clean (0001) surface of ruthenium, surface Ru atom (bonded to 9 Ru, and to 2 C and Ru of the adsorbate; 0.1 Å above the adsorbate-free surface's top heavy atom) beside intact adsorbed (2,4-dimethylpentadienyl)(ethylcyclopentadienyl)ruthenium, surface coverage 0.99 nm⁻² by r²SCAN on r²SCAN+rVV10 geometries (remark: partly dissociated, with a bond stretched by over 18%) → atoms-in-molecules (AIM) charge on Ru in the ground state 0.08 e, final-state partial charge on Ru from Bader analysis, including the charge of the core hole -0.22 e